DFT results

formula  symmetry  functional  softest optical mode frequency at q = 0 (negative if unstable) [cm^-1]
Zr4CuGaC2  P-6m2  SevenNet-0 (machine-learned potential)  49.07